Q: What does r2SCAN give for a vanadium dopant on a scandium site in rock-salt ScS (Fm-3m) (1 out of 16)?
A: The lattice constant a is 5.203 Å, the average distance from the dopant site to its 6 nearest neighbors is 2.544 Å and the relative change in volume per atom is -0.359 %.

Q: What does PBEsol give for Fe2CoPdNi2 (C2/m)?
A: The lattice constant a is 8.268 Å, the lattice parameter b is 2.556 Å, the lattice parameter c is 7.171 Å, the density ρ is 9.490 g cm⁻³, the average nearest-neighbour interatomic distance is 2.483 Å and the ∠(a, c) of the conventional cell is 114.4 degrees.

Q: What does r2SCAN give for the Zr_Y defect in Ba2YPdO6 (Fm-3m) (1 out of 4)?
A: The lattice constant a is 8.308 Å, the average distance from the dopant site to its 6 nearest neighbors is 2.106 Å and the relative change in volume per atom is -1.384 %.

Q: What does r2SCAN give for the Hf_Zr defect in Zr4Ru7Si6 (Im-3m) (1 out of 8)?
A: The lattice constant a is 8.022 Å, the average distance from the dopant site to its 12 nearest neighbors is 2.850 Å and the relative change in volume per atom is -0.165 %.

Task: estimate the PBEsol result for Sr substituting for K (next to 2 K and 7 Sb) in KSb (P21/c) (1 in 16).
Answer: lattice constant a 7.023 Å, lattice parameter b 6.982 Å, lattice parameter c 13.19 Å, average distance from the dopant site to its 9 nearest neighbors 3.658 Å and relative change in volume per atom -1.044 %

Q: What does r2SCAN give for the Bi_Ta defect in L21 TaCo2Al (1 out of 8)?
A: The lattice constant a is 5.952 Å, the average distance from the dopant site to its 8 nearest neighbors is 2.638 Å and the relative change in volume per atom is 1.563 %.

Q: What does r2SCAN give for MnCo8 (I4/mmm)?
A: The lattice constant a is 7.520 Å, the lattice parameter c is 3.547 Å, the density ρ is 8.715 g cm⁻³, the average nearest-neighbour interatomic distance is 2.428 Å and the shortest interatomic contact is 2.406 Å.

Task: estimate the r2SCAN result for Ni2ZrGe2 (P4/nmm).
Answer: lattice constant a 3.834 Å and lattice parameter c 9.926 Å

Q: What does r2SCAN give for the Ge_Ga defect (site 1 of 3) in Sr2Pt3AuGa4 (C222) (1 out of 12)?
A: The lattice constant a is 6.342 Å, the lattice parameter b is 6.421 Å, the lattice parameter c is 9.923 Å, the average distance from the dopant site to its 4 nearest neighbors is 2.544 Å and the relative change in volume per atom is -0.094 %.

Task: estimate the r2SCAN result for ScZrP2 (R-3m).
Answer: lattice constant a 3.740 Å and lattice parameter c 18.41 Å

Task: estimate the r2SCAN result for the Ga_Si defect (site 2 of 3) in Si7CGe6 (R3) (1 out of 14).
Answer: lattice constant a 10.02 Å, lattice parameter c 9.325 Å, mean shortest interatomic distance from the doping site 2.087 Å and relative change in volume per atom 0.676 %

Task: estimate the r2SCAN result for CaGa2As2 (P63/mmc).
Answer: lattice constant a 3.976 Å and lattice parameter c 16.72 Å

Q: What does r²SCAN+D3(BJ) give for the Zr_Sb defect (3-fold site) in stibnite Sb2S3 (1 out of 16)?
A: The lattice constant a is 11.20 Å, the lattice parameter b is 3.915 Å, the lattice parameter c is 10.89 Å, the average distance from the dopant site to its 3 nearest neighbors is 2.618 Å and the relative change in volume per atom is -2.944 %.

Task: estimate the PBEsol result for the Lu_Ir defect in IrSn (P-3m1) (1 out of 18).
Answer: lattice constant a 3.987 Å, lattice parameter c 5.663 Å, average distance from the dopant site to its 8 nearest neighbors 2.914 Å and relative change in volume per atom 1.516 %

Task: estimate the r2SCAN result for the Nb_Hf defect (site 2 of 2) in Hf4GaSnN2 (P-6m2) (1 out of 16).
Answer: lattice constant a 3.220 Å, lattice parameter c 14.16 Å, average distance from the dopant site to its 3 nearest neighbors 2.242 Å and relative change in volume per atom -0.494 %

Q: What does r2SCAN give for the Ru_Ag defect in monoclinic Ag2CO3 (1 out of 12)?
A: The lattice constant a is 3.170 Å, the lattice parameter b is 9.654 Å, the lattice parameter c is 4.915 Å, the average distance from the dopant site to its 3 nearest neighbors is 2.196 Å and the relative change in volume per atom is -0.085 %.

Q: What does r2SCAN give for the Ga_Nb defect in Nb2C (P-3m1) (1 out of 18)?
A: The lattice constant a is 3.129 Å, the lattice parameter c is 4.976 Å, the average distance from the dopant site to its 3 nearest neighbors is 2.427 Å and the relative change in volume per atom is -0.356 %.

Q: What does r2SCAN give for YPdZnGe2 (I-4m2)?
A: The lattice constant a is 4.095 Å and the lattice parameter c is 10.72 Å.

Task: estimate the r²SCAN+rVV10 result for Ge2Sb2Se5 (P-3m1).
Answer: lattice constant a 3.997 Å, lattice parameter c 16.19 Å, density ρ 5.810 g cm⁻³, average nearest-neighbour interatomic distance 2.791 Å and avg. interlayer spacing 16.19 Å

Q: What does r2SCAN give for the Hf_Sc defect in ScCuIn (P63/mmc) (1 out of 12)?
A: The lattice constant a is 4.510 Å, the lattice parameter c is 6.346 Å, the average distance from the dopant site to its 14 nearest neighbors is 3.028 Å and the relative change in volume per atom is -0.347 %.

Q: What does r2SCAN give for BaBiO3 (R3)?
A: The lattice constant a is 6.119 Å and the lattice parameter c is 16.81 Å.

Q: What does r2SCAN give for the Bi_Nb defect (6-fold site) in NbSeO5 (P1) (1 out of 4)?
A: The lattice constant a is 5.229 Å, the lattice parameter b is 5.676 Å, the lattice parameter c is 7.393 Å, the average distance from the dopant site to its 6 nearest neighbors is 2.129 Å and the relative change in volume per atom is 0.179 %.

Task: estimate the PBEsol result for ScCoFeGe2 (I-4m2).
Answer: lattice constant a 3.856 Å, lattice parameter c 9.725 Å, density ρ 7.004 g cm⁻³, average nearest-neighbour interatomic distance 2.417 Å and shortest interatomic contact 2.274 Å

Task: estimate the r2SCAN result for ordered CuGaS1.5Te0.5 (C2).
Answer: lattice constant a 12.14 Å, lattice parameter b 5.484 Å and lattice parameter c 5.515 Å